DFT results

RbAu3S2 (space group No. 164) by r2SCAN+rVV10 => cell volume per atom 26.4 Å^3/atom